Calculated properties

According to DFT-r2SCAN, a NiGe4As2(120) slab (Pnma) (spin-paired calculation) has a specific surface energy of 0.62 J m⁻².
According to DFT-r2SCAN, a Mg2HfZr3N6(0001) slab (P3m1) has a specific surface energy of 1.68 J m⁻².
At the r²SCAN+rVV10 level, a ZnBr2(100) slab (Ibam) shows a specific surface energy of 0.11 J m⁻².
According to DFT-r2SCAN, a zinc blende AlAs(110) slab (F-43m) has a specific surface energy of 0.86 J m⁻².
At the DFT-r2SCAN level, a CaGa2O4(130) slab (Pnma) shows a specific surface energy of 1.02 J m⁻².
At the r²SCAN+rVV10 level, a Ba2MgTaO6(211) slab (Fm-3m) shows a specific surface energy of 1.21 J m⁻².
According to DFT-r2SCAN, a Ba2YO4(102) slab (I4/mmm) has a specific surface energy of 0.35 J m⁻².
At the DFT-r2SCAN level, the (110) surface of CrAlGe (Fdd2) shows a specific surface energy of 1.21 J m⁻².
At the DFT-r2SCAN level, a BP7O10N6(100) slab (P1) shows a specific surface energy of 1.27 J m⁻².
At the DFT-r2SCAN level, the (001) surface of HfZr5N8 (Cm) shows a specific surface energy of 1.55 J m⁻².
According to DFT-PBEsol, a Nb2RhC(10-11) slab (R-3m) has a specific surface energy of 2.45 J m⁻².
At the DFT-r2SCAN level, a BePO2N(100) slab (Cc) shows a specific surface energy of 1.09 J m⁻².
According to DFT-r2SCAN, a Ca4LaBiTa2O12(10-14) slab (R3) has a specific surface energy of 0.96 J m⁻².
At the DFT-r2SCAN level, the (112) surface of BaAu2Ge2 (I4/mmm) shows a specific surface energy of 0.60 J m⁻².
At the DFT-r2SCAN level, the (010) surface of RuBe3 (P21/c) shows a specific surface energy of 2.84 J m⁻².
According to r²SCAN+rVV10, a 1T-MoS2(10-10) slab (remark: perhaps lowered by a distortion) has a specific surface energy of 0.30 J m⁻².
At the r²SCAN+rVV10 level, a (NO)F·3HF(110) slab (Cc) shows a specific surface energy of 0.26 J m⁻².
According to DFT-r2SCAN, a TaBeB(11-2) slab (C2/m) has a specific surface energy of 3.66 J m⁻².
At the DFT-r2SCAN level, a LiLaMg2(111) slab (Fm-3m) shows a specific surface energy of 0.81 J m⁻².
According to DFT-r2SCAN, a SrIr2O4(111) slab (Pnma) has a specific surface energy of 1.38 J m⁻².
At the DFT-r2SCAN level, a GaIrTeO6(211) slab (P4_2nm) shows a specific surface energy of 1.20 J m⁻².
According to DFT-r2SCAN, a ZnAl2SnN4(111) slab (I-42m) (remark: may be polar) has a specific surface energy of 2.15 J m⁻².
At the DFT-r2SCAN level, a Re2C(10-13) slab (P6_3/mmc) shows a specific surface energy of 3.96 J m⁻².
At the r²SCAN+rVV10 level, a (NO)F·4HF(031) slab (Cc) shows a specific surface energy of 0.22 J m⁻².
At the r²SCAN+rVV10 level, a SrCu2O4(011) slab (Fmmm) shows a specific surface energy of 0.56 J m⁻².
According to r²SCAN+rVV10, the (101) surface of CaCo2O4 (P21/m) (no spin) has a specific surface energy of 1.77 J m⁻².
According to DFT-r2SCAN, a Dy2YPbB(101) slab (P4/mmm) has a specific surface energy of 1.32 J m⁻².
According to r²SCAN+rVV10, a Ti6PbTe(321) slab (Pm-3) has a specific surface energy of 1.75 J m⁻².
According to DFT-r2SCAN, a phenakite-type Be2GeO4(21-31) slab has a specific surface energy of 1.33 J m⁻².
According to DFT-r2SCAN, a Zr2Al5Si(100) slab (P-4m2) has a specific surface energy of 1.77 J m⁻².
At the DFT-PBEsol level, the (104) surface of Os4AlSi3 (P4/mmm) shows a specific surface energy of 2.29 J m⁻².
According to DFT-r2SCAN, a TiNbRu2(111) slab (Cmmm) has a specific surface energy of 2.57 J m⁻².